Calculated properties

formula & symmetry & method & energy of formation [eV per atom] & expt. \\
\hline
LiCr3N4 & P63/mmc & DFT (r2SCAN) & -0.6 & - \\
Ge2N & Pm & DFT (r2SCAN) & 0.0 & - \\
Y2ZnGeO6 & P-1 & DFT (r2SCAN) & -2.8 & - \\
KFeSe2 & C2/c & DFT (r2SCAN) & -0.9 & - \\
Rb2PaCl6 & Fm-3m & HSEsol & -2.2 & - \\
ScInN2 & Pna21 & DFT (r2SCAN) & -1.0 & - \\
SrB4O7 & Pmn2_1 & hybrid DFT (HSE06) & -2.7 & formation enthalpy = -3332.6 kJ/mol (orthorhombic, 298 K) \\
Co2RhSi & F-43m & DFT (r2SCAN) & -0.3 & - \\